According to vdW-DF-cx, hcp Ho in P63/mmc (remark: 4f moments left out) has a spin moment of Ho of 0.00 μB. As measured, it has an ordered moment of 10 μB (hcp, for Ho, approximate).